Computed values

reaction Ru(tmm)(CO)2* → Ru(tmm)(CO)* + CO* on Ru(10-15), tmm: trimethylenemethane by harmonic transition-state theory on optB88-vdW//rev-vdW-DF2 (remark: the same calculation in rev-vdW-DF2 missed its lab check on barriers) → log10 of the forward rate constant in s⁻¹ (200 °C) 12.0, log10 of the forward rate constant in s⁻¹ (300 °C) 12.3, log10 of the forward rate constant in s⁻¹ (400 °C) 12.5, log10 of the backward rate constant in s⁻¹ (300 °C, per site at unit coverages) 9.8
Co2Al9 (P21/c), r2SCAN structure, axes a < b < c by LAK → product ρλ of resistivity and mean free path (constant mean free path, from the conductivity's mean over directions) 27.4 ×10⁻¹⁶ Ω m²
t-phase HfO$_2$ (space group P42/nmc) with 3.12 cation% Y and 3.12 cation% Nb, zero stress, one Hf$_{30}$YNbO$_{64}$ special quasirandom structure (SQS) by r2SCAN+rVV10 → effective coordination number of Y 7.7, mean bond length of Y 2.295 Å, effective coordination number of Hf 6.6, mean bond length of Hf 2.138 Å, effective coordination number of Nb 4.3, mean bond length of Nb 1.917 Å
amorphous InGaZnO_x (In/Ga/Zn molar ratio 2/1/1), O atom (bonded to 3 In and 1 Ga at 2.02 to 2.27 Å), quenched sample no. 2, free of defects by r2SCAN with semicore states (remark: such values missed their lab check; a learned potential made the glass) → quadrupole coupling C_Q of ¹⁷O -3.67 MHz
Ta substituted at the W position in non-crystalline W$_4$N, site-averaged by PBEsol on r2SCAN geometries (remark: not checked against measurements; a learned potential made the glass; sites were chosen for an easy hop of the host's atom) → barrier to hop into a neighbouring W vacancy 0.51 eV
amorphous InGaZnO_x (In/Ga/Zn molar ratio 1/2/1), Zn atom (bonded to 4 O; 3.31 Å from the defect) at an O vacancy (charge 0; the missing O was bonded to 1 In and 2 Ga; nearest metals Ga at 1.4 Å, In at 1.7 Å, Ga at 2.9 Å, Zn at 3.3 Å and Ga at 3.4 Å) by DFT-r2SCAN (remark: not checked against measurements; a learned potential made the glass; with the core hole its sign may differ) → initial-state Zn 1s binding-energy shift (relative to its element's mean in the defect-free film) 0.07 eV, initial-state Zn 1s binding-energy shift (relative to the same atom without the defect) 0.12 eV
InGaZnO$_4$ in a low-density amorphous state at 5.53 g/cm³, In atom (bonded to 5 O; to 6 O without the defect; 2.32 Å from the defect) at an O vacancy (charge +2; the missing O was bonded to 2 In, 1 Ga and 1 Zn; nearest metals Ga at 2.2 Å, In at 2.3 Å, In at 2.6 Å, Zn at 3.7 Å and Zn at 3.7 Å) by DFT-r2SCAN (remark: such values missed their lab check, which had only other elements; a learned potential made the glass; includes a lasting rearrangement of the glass) → quadrupole coupling C_Q of ¹¹⁵In 123 MHz, field-gradient asymmetry η 0.80
gaseous Hf(NH2)(NMe2)2, name: amidobis(dimethylamido)hafnium by ωB97M-V without VV10//ωB97X-D3(BJ) (remark: not checked against measurements) → mean static electronic polarizability 20.2 Å³
gaseous AsMe2(iPr)⁺, doublet, cation of: isopropyldimethylarsine by ωB97X-D3(BJ) → shortest As-C distance (center to ligand) 1.913 Å, longest As-C distance (center to ligand) 1.941 Å, smallest C-As-C angle 110 degrees, largest C-As-C angle 112 degrees
Mo(110) (clean surface), surface Mo atom (bonded to 10 Mo, and to 2 Cl of the adsorbate; 0.1 Å above the adsorbate-free surface's top heavy atom) beside reacted GaCl3 (split into Ga (on Mo) and 3 × Cl (on Mo)), adsorption density 0.89 nm⁻² by r2SCAN on r2SCAN+rVV10 geometries (remark: other products may be lower) → Bader charge of Mo (ground state) 0.26 e, Bader charge of Mo (with the core hole, counting its charge) -0.15 e
a-Al$_2$O$_3$ surface at a coverage of 7.2 OH/nm², loss peak (mostly the O-H stretch of OH bonded to Al) in the infrared difference spectrum (after less before, reacting groups only, field normal to the surface, 20 cm-1 line width) of the step O-H* + SiMe3(NMe2) → O-SiMe3* + HNMe2, in-plane cell area of 1.1 nm² by r2SCAN+rVV10 (remark: not checked against measurements; one small patch, and a learned potential made the glass; the product may have lower forms) → infrared intensity lost (per cell, as that of one line of the same height) 6.0 km/mol
amorphous In-Zn mixed oxide with a molar In-to-Zn ratio of 1:1, O atom (bonded to 2 In and 1 Zn at 2.05 to 2.14 Å), quenched sample no. 1, free of defects by LAK on r2SCAN geometries (remark: such values missed their lab check; a learned potential made the glass) → quadrupole coupling C_Q of ¹⁷O 4.85 MHz
amorphous In2O3, In atom (bonded to 6 O; 3.72 Å from the defect) at an O vacancy (charge 0; the missing O was bonded to 4 In; nearest metals In at 1.8 Å, In at 2.0 Å, In at 2.6 Å, In at 3.0 Å and In at 3.7 Å) by LAK on r2SCAN geometries (remark: such values missed their lab check, which had only other elements; a learned potential made the glass; it may ionize in a larger cell) → quadrupole coupling C_Q of ¹¹⁵In 161 MHz
gas-phase reaction Fe(hfac)3 → Fe(hfac)2 + hfac, hfac: hexafluoroacetylacetonato by a collision-limit estimate on ωB97M(2)//PBE0-D3(BJ) (remark: not checked against measurements; a ground state's spin is unsure) → log10 of an upper bound on the high-pressure rate constant in s⁻¹ (200 °C) -3.6, log10 of an upper bound on the high-pressure rate constant in s⁻¹ (300 °C) 0.7, log10 of an upper bound on the high-pressure rate constant in s⁻¹ (400 °C) 3.8
bare NiAl(110), reacted N2O (split into N2 (on Ni) and O (on Al and Ni)), coverage 1.08 per nm² by r2SCAN on r2SCAN+rVV10 geometries (remark: other products may be lower) → work function with the adsorbate 4.85 eV
2H-stacked WSe$_2$ (P63/mmc) in which niobium substitutes for 3.12% of the tungsten atoms (impurity density 5.0×10²⁰ cm⁻³), layered bulk crystal, periodic neutral dopants, pristine r2SCAN+rVV10 cell, no SOC by TASK on r2SCAN+rVV10 geometries (remark: the same calculation in HSE06 missed its lab check; the sampled k-points may miss some valleys) → optical effective mass of the holes 0.856 m_e, unscreened plasma energy 0.901 eV
e + RuHF → H + RuF+ + 2e (dissociative ionization, gas phase) by B2GP-PLYP-D3(BJ)//ωB97X-D3(BJ) (remark: not checked against measurements; a ground state's spin is unsure) → thermochemical threshold energy at 0 K 10.84 eV
wurtzite-type AlN with yttrium substituted on 16.7% of the cation sites, (0001) film, biaxial strain ε = +3%, one Al$_{40}$Y$_8$N$_{48}$ quasirandom cell, no domain walls by r2SCAN+rVV10 (remark: not checked against measurements) → piezoelectric constant e33 2.33 C/m², piezoelectric constant e31 -0.54 C/m², piezoelectric constant e15 -0.17 C/m², piezoelectric constant e31,f of a clamped film -1.59 C/m²
cassiterite (SnO$_2$), molybdenum at an interstitial site by r2SCAN with HSE06 band edges (remark: a lower state may be missing; less sure for a partly filled d or f shell; an unsure finite-size correction; the host's gap may be too narrow) → transition level above valence band (+3/+2) 2.44 eV, transition level below conduction band (+3/+2) 0.41 eV
LiMgPdSb (F-43m), r2SCAN structure by r2SCAN + Boltzmann transport with a constant relaxation time (remark: this method missed its lab check on Hall coefficients for a constant mean free path; the lattice has imaginary phonons at 295 K in one or more functionals) → ordinary weak-field Hall coefficient at 295 K (negative if electron-like) 35.4 ×10⁻¹⁰ m³/C
α-quartz SiO$_2$ (P3$_2$21), iridium dopant on a silicon site, charge -3, spin 1, about C1 symmetry, nucleus: Si with 3 O at 1.66 to 1.68 Å and 1 Ir at 2.23 Å, 2.23 Å from the atom with the most spin by DFT-HSE06 (remark: the ground state is unsure; the isotropic part lacks core polarization) → principal ²⁹Si hyperfine value (smallest in size) 21.8 MHz, principal ²⁹Si hyperfine value (middle in size) 24.3 MHz, principal ²⁹Si hyperfine value (largest in size) 26.0 MHz
polar Pca2₁ HfO$_2$ containing Y on 6.25% of cation sites together with compensating O-site vacancies on 1.56% of O sites, zero stress, one Hf$_{30}$Y$_2$O$_{63}$ special quasirandom structure (SQS) by DFT (LDA) (remark: not checked against measurements) → mean optical permittivity 5.09
a-Si$_3$N$_4$ surface bearing 4.3 NH$_2$ groups and 4.3 NH groups per nm², reaction NH2* + PhCOOH → C7H5O2* + NH3 (PhCOOH = benzoic acid), A = 1.16 nm² per cell by ωB97M-V//r2SCAN+rVV10 (remark: r2SCAN+rVV10 missed its lab check on barriers; its edge-sharing tetrahedra may be unusually reactive; one patch of a glass that a learned potential made; the slab has a lower form) → activation barrier (from the adsorbed state) 0.82 eV, transition-state energy (relative to the separated reactants) -0.31 eV
Si-Si bond cleavage in SiH$_2$(OH)-Si(SiH$_3$)$_3$ (a cluster model of silicon) by HF in aqueous solution, with 3 extra explicit water molecules and 1 M etchant, via an associative route by ωB97M-V/SMD//B3LYP-D4 (remark: this method missed its lab check) → electronic energy of the reactant complex relative to the separated reactants -36.8 kJ/mol, electronic energy of the first transition state relative to the separated reactants (Si-F forms and 2 H transfers) -10.3 kJ/mol, electronic energy of the first intermediate relative to the separated reactants (adduct) -18.1 kJ/mol, electronic energy of the second intermediate relative to the separated reactants (with the bond broken and a new group on the center) -21.2 kJ/mol, electronic energy of the third transition state relative to the separated reactants (H transfer) -16.0 kJ/mol, electronic energy of the product complex relative to the separated reactants -135.9 kJ/mol
substitutional Mo on the W site in freestanding 2H-WS$_2$ monolayer by r2SCAN+rVV10 (remark: not checked against measurements) → formation energy when neutral (from bcc Mo and bcc W) -0.25 eV
[Co(C$_3$H$_4$N$_2$)$_2$(H$_2$O)$_4$]²⁺ in aqueous solution, octahedral, quartet, ligand bound by 2 ring N, protonated at ring N ×2; ligand, in any protonation state: imidazole by B3LYP-D4/C-PCM with no outer waters → highest harmonic wavenumber 3834 cm-1
hexagonal wurtzite Al$_{0.75}$Sc$_{0.25}$N with 8.33% anion-site As doping, zero stress, one Al$_{36}$Sc$_{12}$N$_{44}$As$_4$ special quasirandom structure (SQS) by DFT-PBEsol (remark: not checked against measurements) → lattice constant a 3.305 Å, lattice constant c 5.040 Å
Al on Hf's site in a stack of amorphous HfO$_2$ between TaN(001) electrodes with 4.8 more O per nm², 2.7 Å from the outermost electrode layer at interface 1, site with 1 N + 6 O nearest neighbours, areal density 8.0×10¹³ cm⁻² by DFT-r2SCAN (remark: one site in one model; includes a wider rearrangement of the stack; not checked against measurements) → formation energy at the electrode's Fermi level (against fcc Al and hcp Hf) 1.93 eV
CHOH adsorbed on NiSi(111) exposing both Ni and Si atoms by RPBE//rev-vdW-DF2 (remark: the same calculation in rev-vdW-DF2 missed its lab check) → formation energy (against CH4(g), H2O(g) and H2(g)) 1.96 eV
2H-MoSe$_2$, antimony dopant on a molybdenum site by DFT-HSE06 (remark: a charge may not be stable; this method missed its lab check) → transition level above valence band (-1/-2) 1.40 eV, transition level below conduction band (-1/-2) 0.01 eV
reaction of the HF$_2$⁻ anion with Si(OH)F$_2$–OSi(OH)$_3$ (model compound for SiO$_2$) that cleaves the Si–O linkage in water, with 3 extra explicit water molecules and 1 M etchant, via an associative route by r2SCAN-D4/SMD//B3LYP-D4 (remark: this method missed its lab check) → Gibbs energy barrier at 25 °C (largest rise from the reactants or any minimum reached first) 46.0 kJ/mol, log10 of the Eyring rate per bond in s⁻¹ (25 °C, 1 mol/L of etchant) 4.7
amorphous InGaZnO_x (In/Ga/Zn molar ratio 1/3/6), Zn atom (neighbours O at 2.00, 2.01 and 2.03 Å; nearest metal Zn at 2.83 Å; 2.19 Å from the defect) at an O vacancy holding one H (charge 0; as H on metal; the missing O was bonded to 1 Ga and 3 Zn; nearest metals Zn at 1.8 Å, Ga at 1.9 Å, Zn at 2.2 Å, Zn at 2.7 Å and Zn at 3.5 Å) by HSE06 on r2SCAN geometries (remark: a learned potential made the glass; it may ionize in a larger cell; this form is never the stable one in HSE06) → net s spin on the atom (in its PAW sphere) 0.032 electrons, net p spin on the atom (in its PAW sphere) 0.021 electrons, net d spin on the atom (in its PAW sphere) 0.006 electrons